First-principles data

## orthorhombic I
HSE06 results
calculated least direct gap: 1.97 eV
experiment: band gap 1.3 eV

## Ag2S3 (C2/c), light: 405, lifetime: 1, gap: HSE06, bands: semilocal
a photovoltaic cell's simulation (drift-diffusion, with HSE06's gap and AMSET on r²SCAN's bands) results
remark: relaxed again to a b axis 11% shorter than its try's
cell efficiency under the laser at 405 nm: 48.5 %
open-circuit voltage under the laser at 405 nm: 1.74 V
short-circuit current per watt under the laser at 405 nm: 315 mA/W
fill factor under the laser at 405 nm: 88 %